low-density a-InGaZnO4 (ρ = 4.75 g/cm³), O atom (bonded to 3 In and 1 Ga at 1.92 to 2.41 Å), pristine structure from quench run 5 by HSE06 on r²SCAN geometries (remark: such values missed their lab check; a learned potential made the glass) → oxygen-17 quadrupolar coupling C_Q -3.07 MHz